Within HSE12s, orthorhombic RhSc3 (010) (Pnma) (film thickness 4.2 Å) is found to have a workfunction of 2.74 eV. Within DFT (LDA), the (100) surface of Ga3Al2P5 (C2) (12.9 Å film) (remark: doubtful: it includes the strain energy of another functional's geometry) is found to have a surface formation energy of 1.51 J/m^2. rhombohedral PbMgS2 (R-3m) was studied in PET-OMat-S (machine-learned potential), where its isotropic shear modulus μ (Hill approximation) equals 33.22 GPa, its E_Hill equals 84.55 GPa, its second-order elastic constant C11 equals 96.36 GPa, its second-order elastic constant C12 equals 39.16 GPa, its second-order elastic constant C13 equals 43.68 GPa and its second-order elastic constant C33 equals 114.3 GPa. Within AM05, B substituting for C (site 4 of 4) in Ta7NbC8 (P2/m) (1 in 16) is found to have an average DOS within approximately ±0.4 eV of the Fermi level of 0.314 states/eV per atom.